Computed values

compound & symmetry & system & method & remark & result \\
\hline
interstitial Fe impurity in hydrogenated silicon carbonitride dielectric (amorphous SiCN:H, [H] = 39 at.%) & - & charge -1, Fermi level at mid-gap, mean over cells' lowest sites & HSE06 on r2SCAN geometries & not checked against measurements; the glass is a bond-switching model & solution energy relative to an isolated Fe atom -0.97 eV \\
IrAl & Pm-3m & Cu on Al's site & PBEsol on r2SCAN geometries & not checked against measurements; may not be converged with the cell's size & Cu impurity formation energy, referenced to bulk Cu and bulk Al 1.20 eV \\
one additional Rh atom in a densified amorphous SiO$_{2}$ network & - & charge +2, Fermi level at mid-gap, mean over cells' lowest sites & r²SCAN & not checked against measurements; the glass is a bond-switching model & heat of solution relative to bulk Rh 5.48 eV; solution energy relative to an isolated Rh atom 0.07 eV \\
interstitial Au atom in amorphous hydrogenated silicon nitride, a-SiN:H, containing 20 at.% H & - & charge -1, Fermi level at mid-gap, mean over cells' lowest sites & PBEsol on r2SCAN geometries & not checked against measurements; the glass is a bond-switching model & heat of solution relative to bulk Au 1.41 eV; solution energy relative to an isolated Au atom -2.33 eV \\
cobalt interstitial in amorphous Al$_{3}$O$_{3}$N & - & charge +1, Fermi level at mid-gap, mean over cells' lowest sites & HSE06 on r2SCAN geometries & not checked against measurements; a learned potential made the glass & solution energy relative to an isolated Co atom -2.54 eV \\
NbSi$_{2}$ & P6$_{2}$22 & Zn dopant on a Nb site (ZnNb) & PBEsol on r2SCAN geometries & not checked against measurements & Zn impurity formation energy, referenced to bulk Zn and bulk Nb 3.67 eV \\
Si$_{2}$Zr & Cmcm & Sn at an interstitial site (Sn$_{i}$) & RPBE on r2SCAN geometries & not checked against measurements; it pushes an atom of Si off its site & dissolution energy of Sn, referenced to bulk Sn 3.84 eV \\
glassy HfAl$_{2}$O$_{5}$ & - & one N2 molecule, at one cell's lowest site, centred 0.67 Å from the nearest atom of the undisturbed glass, closest contact N to Al 2.02 Å & r2SCAN+rVV10 & not checked against measurements; a learned potential made the glass; bonds of the glass change; for the intact gas, which may also react with the glass & ΔE$_{sol}$ (free gas → dissolved state, negative if exothermic) 0.65 eV; ZPE correction to E$_{sol}$ 0.08 eV \\
NTi & Fm$\bar{3}$m & Cd dopant on a Ti site (CdTi) & PBEsol on r2SCAN geometries & not checked against measurements & Cd impurity formation energy, referenced to bulk Cd and bulk Ti 6.38 eV \\
AlRh & Pm$\bar{3}$m & Au dopant on a Rh site (AuRh) & optB86b-vdW on r2SCAN geometries & not checked against measurements & Au impurity formation energy, referenced to bulk Au and bulk Rh 2.31 eV \\
Ta & P4$_{2}$/mnm & substitutional Fe atom (FeTa), the lowest of the inequivalent sites & PBEsol on r2SCAN geometries & not checked against measurements & dissolution energy of Fe, referenced to bulk Fe -0.22 eV \\
titanium interstitial in amorphous LaAlO$_{3}$ & - & charge +2, Fermi level at mid-gap, mean over cells' lowest sites & r2SCAN+rVV10 on r2SCAN geometries & not checked against measurements; a learned potential made the glass & heat of solution relative to bulk Ti -2.07 eV; solution energy relative to an isolated Ti atom -6.94 eV \\